First-principles data

1. Ni3Sn (P63/mmc), at 300 K: r²SCAN (remark: metallic, and in good metals electrons carry most of the heat; the lattice part leaves out scattering by electrons, so may be too high) κ_e (Wiedemann–Franz, 300 K) 64 W/mK, κ_ph ∥ a 5.9 W/mK, lattice contribution to the b-axis thermal conductivity 5.9 W/mK, lattice part of the thermal conductivity along c 8.2 W/mK
2. cubic Ga8As7N (#216), electrons: HSE06 with spin–orbit coupling maximum PF/τ at 300 K 3.5 ×10¹⁰ W/(m K² s), maximum PF/τ at 600 K 5.5 ×10¹⁰ W/(m K² s), maximum PF/τ at 900 K 8.0 ×10¹⁰ W/(m K² s)
3. cubic GaMo4S8: r²SCAN E_form -0.93 eV/atom
4. tetragonal Cu2MgSnTe4 (#111), 300 K: r2SCAN+rVV10 (remark: metallic, and in good metals electrons carry most of the heat; the lattice part leaves out scattering by electrons, so may be too high) lattice contribution to the thermal conductivity 7.0 W/mK, isotopically pure lattice thermal conductivity 7.1 W/mK, lattice thermal conductivity κ_L for 100 nm grains 3.4 W/mK, thermal diffusivity α (lattice only) 5.2 mm²/s, constant-volume volumetric heat capacity ρc_v 1.35 MJ/(m³ K), heat-capacity-weighted anharmonic phonon linewidth as a percentage of frequency 1.4
5. sarcopside-type magnesium phosphate, 600 K: r²SCAN median free path ℓ of the phonons that carry heat 13 nm, median heat-carrier speed 3.9 km/s, median τ_ph (heat carriers) 3.1 ps
6. InAlCr2O6 (R3): r2SCAN+U In RMS displacement per axis at 0 K 0.032 angstrom, Al RMS displacement per axis at 0 K 0.043 angstrom, Cr RMS displacement per axis at 0 K 0.035 angstrom, O RMS displacement per axis at 0 K 0.050 angstrom
7. monoclinic HgZnSe2 (#8): r2SCAN+rVV10 and r2SCAN strongest IR peak position 145 cm^-1, band strength A of the most intense IR absorption 146 km/mol, total integrated IR intensity 779 km/mol, max. polar LO freq. 233 cm^-1
8. InSbSe2 (R-3m), holes: HSE06 with spin–orbit coupling peak thermoelectric power factor per relaxation time at 600 K for a thermopower magnitude of 100 μV/K or more 86 ×10¹⁰ W/(m K² s)
9. monoclinic Sr2RhSbO6 (#14): HSE high-frequency relative permittivity 4.88, refractive index 2.21, birefringence magnitude 0.017, reflectivity below the band gap 0.142, high-frequency polarizability α_∞ 16.9 Å³ per formula unit
10. AgInTeS4 (Imma): r2SCAN with spin–orbit coupling (remark: The undoped crystal's own electrons and holes change the coefficient by 10 μV/K or more up to 10¹⁸ per cm³ at 600 K and up to 10¹⁹ at 900 K, and the second set's often at heavier doping and lower temperature too. Those values, of which some even have their sign reversed, hang on the gap, and on giving electrons and holes the same relaxation time. r2SCAN usually makes a gap too narrow. HSE06 gives these bands a gap of 1.16 eV) Seebeck coefficient at zero doping and T = 600 K -480 μV K⁻¹, Seebeck coefficient at zero doping and T = 900 K -334 μV K⁻¹
11. monoclinic hexaindium heptasulfide (#11), 300 K: r²SCAN lattice thermal conductivity along the a axis within a single 100 nm grain 0.54 W/mK, lattice thermal conductivity κ_L of an individual 100 nm crystallite along the b axis 0.98 W/mK, κ_L along c in a single 100 nm grain 0.39 W/mK
12. Be3Al2Si6O18 beryl, 300 K: r²SCAN lattice thermal conductivity along the a axis within a single 100 nm grain 6.5 W/mK, lattice thermal conductivity κ_L of an individual 100 nm crystallite along the b axis 6.5 W/mK, κ_L along c in a single 100 nm grain 9.6 W/mK
13. orthorhombic Ba2WO5 (#62), holes: r2SCAN with spin–orbit coupling (remark: The holes are so heavy that they may hop rather than move in bands, which the calculation assumes) 600 K Seebeck coefficient when doped to 1e+18 carriers per cubic centimeter 806 μV K⁻¹, 600 K Seebeck coefficient when doped to 1e+19 carriers per cubic centimeter 608 μV K⁻¹, 600 K Seebeck coefficient when doped to 1e+20 carriers per cubic centimeter 410 μV K⁻¹, 600 K Seebeck coefficient when doped to 1e+21 carriers per cubic centimeter 212 μV K⁻¹
14. orthorhombic ZrGeTeSe3 (#36): r2SCAN with spin–orbit coupling (remark: The undoped crystal's own electrons and holes change the coefficient by 10 μV/K or more up to 10¹⁸ per cm³ at 600 K and up to 10¹⁹ at 900 K, and the second set's often at heavier doping and lower temperature too. Those values hang on the gap, and on giving electrons and holes the same relaxation time. r2SCAN usually makes a gap too narrow. HSE06 gives these bands a gap of 0.86 eV) undoped electrical conductivity over relaxation time at 300 K 3.9e-05 ×10¹⁸ per Ω m s, undoped electrical conductivity over relaxation time at 600 K 0.023 ×10¹⁸ per Ω m s, undoped electrical conductivity over relaxation time at 900 K 0.24 ×10¹⁸ per Ω m s
15. Mg2Rh5GaB2 (P4/mbm): r²SCAN slope of ω(P) for the highest-energy phonon 4.1 cm-1/GPa, mode gamma of the highest-energy phonon 1.50, smallest Gruneisen parameter of phonon modes at 50 cm-1 and above 1.0, modulus of volume elasticity 198 GPa
16. monoclinic Ag2HgSiTe3Se (#8), holes: HSE06 with spin–orbit coupling maximum PF/τ at 300 K 6.4 ×10¹⁰ W/(m K² s), maximum PF/τ at 600 K 21 ×10¹⁰ W/(m K² s), maximum PF/τ at 900 K 37 ×10¹⁰ W/(m K² s)
17. tetragonal PrPt3B (#99), holes: r2SCAN with spin–orbit coupling (remark: The undoped crystal's own electrons and holes change the coefficient by 10 μV/K or more up to 10²¹ per cm³ at 300 K, up to 10²¹ at 600 K and up to 10²¹ at 900 K, and the second set's often at heavier doping and lower temperature too. Those values, of which some even have their sign reversed, hang on the overlap, and on giving electrons and holes the same relaxation time. r2SCAN can close a real gap. In the DFT code and without spin-orbit coupling, HSE06 gives these bands no gap) 600 K Seebeck coefficient when doped to 1e+18 carriers per cubic centimeter -4 μV K⁻¹, 600 K Seebeck coefficient when doped to 1e+19 carriers per cubic centimeter -3 μV K⁻¹, 600 K Seebeck coefficient when doped to 1e+20 carriers per cubic centimeter -3 μV K⁻¹, 600 K Seebeck coefficient when doped to 1e+21 carriers per cubic centimeter 0 μV K⁻¹
18. rhombohedral Ba2AuN (#166): r2SCAN+rVV10 average phonon frequency of the Ba atoms 90 cm^-1, average phonon frequency of the Au atoms 44 cm^-1, average phonon frequency of the N atoms 244 cm^-1
19. M-gadolinium niobate: r²SCAN vibrational contribution to the free energy at 50 K 66 meV atom⁻¹, vibrational contribution to the free energy at 100 K 64 meV atom⁻¹, vibrational contribution to the free energy at 200 K 55 meV atom⁻¹, vibrational contribution to the free energy at 298 K 37 meV atom⁻¹, vibrational contribution to the free energy at 600 K -52 meV atom⁻¹, vibrational contribution to the free energy at 1000 K -225 meV atom⁻¹
20. orthorhombic lithium metasilicate (#36), 600 K: r²SCAN frequency ω at which the normalized cumulative κ_L reaches 50% 98 cm^-1, frequency ω at which the normalized cumulative κ_L reaches 90% 351 cm^-1
21. Ba2CuO2Se (P4/mmm), at 600 K: r²SCAN cubic anharmonicity of the forces at classical thermal amplitudes as a percentage of the harmonic term 26, percent of heat-carrying phonon scattering due to four-phonon processes 14, percentage of κ_lat carried by phonon coherences 7
22. orthorhombic MoO(PO4) (#62): HSE high-frequency relative permittivity 3.52, refractive index 1.88, birefringence magnitude 0.127, reflectivity below the band gap 0.093, high-frequency polarizability α_∞ 9.77 Å³ per formula unit
23. monoclinic La2ScInO6 (#14), holes: r2SCAN with spin–orbit coupling 300 K Seebeck coefficient when doped to 1e+18 carriers per cubic centimeter 531 μV K⁻¹, 300 K Seebeck coefficient when doped to 1e+19 carriers per cubic centimeter 335 μV K⁻¹, 300 K Seebeck coefficient when doped to 1e+20 carriers per cubic centimeter 162 μV K⁻¹, 300 K Seebeck coefficient when doped to 1e+21 carriers per cubic centimeter 87 μV K⁻¹
24. cubic sodium bromate (#198): r²SCAN (remark: signs depend on the cell's orientation) electro-optic coefficient r41 -1.17 pm/V
25. trigonal YSiBO5 (#144): r²SCAN (remark: signs depend on the cell's orientation) piezoelectric coefficient d11 1.6 pC/N, piezoelectric coefficient d14 0.3 pC/N, piezoelectric coefficient d15 0.5 pC/N, piezoelectric coefficient d22 -0.3 pC/N, piezoelectric coefficient d31 -1.4 pC/N, piezoelectric coefficient d33 1.3 pC/N
26. cubic MgTiIrGa (#216): r²SCAN (remark: signs depend on the cell's orientation) piezoelectric constant e14 -0.60 C m⁻²
27. orthorhombic antimony selenide (#43): r2SCAN with spin–orbit coupling (remark: The undoped crystal's own electrons and holes change the coefficient by 10 μV/K or more up to 10¹⁸ per cm³ at 300 K, up to 10¹⁹ at 600 K and up to 10²⁰ at 900 K, and the second set's often at heavier doping and lower temperature too. Those values, of which some even have their sign reversed, hang on the gap, and on giving electrons and holes the same relaxation time. r2SCAN usually makes a gap too narrow. HSE06 gives these bands a gap of 0.39 eV) intrinsic carrier conc. (T = 300 K) 9.1e+16 per cm³, intrinsic carrier conc. (T = 600 K) 2.7e+18 per cm³, intrinsic carrier conc. (T = 900 K) 1.5e+19 per cm³
28. hexagonal silicon pyrophosphate (#176): r²SCAN total (electronic + ionic) dielectric constant 5.8
29. hexagonal SrZnOTe (#186): r²SCAN E_form -1.83 eV/atom
30. 3R-zirconium dichloride, electrons: HSE06 with spin–orbit coupling 900 K Seebeck coefficient when doped to 1e+18 carriers per cubic centimeter -740 μV K⁻¹, 900 K Seebeck coefficient when doped to 1e+19 carriers per cubic centimeter -556 μV K⁻¹, 900 K Seebeck coefficient when doped to 1e+20 carriers per cubic centimeter -359 μV K⁻¹, 900 K Seebeck coefficient when doped to 1e+21 carriers per cubic centimeter -171 μV K⁻¹
31. Ba4YCuW2O12 (P4/mmm), holes: HSE06 with spin–orbit coupling 600 K Seebeck coefficient when doped to 1e+18 carriers per cubic centimeter 746 μV K⁻¹, 600 K Seebeck coefficient when doped to 1e+19 carriers per cubic centimeter 547 μV K⁻¹, 600 K Seebeck coefficient when doped to 1e+20 carriers per cubic centimeter 349 μV K⁻¹, 600 K Seebeck coefficient when doped to 1e+21 carriers per cubic centimeter 156 μV K⁻¹
32. monoclinic LaAg(CO3)2 (#15): r²SCAN total (electronic + ionic) dielectric constant 9.2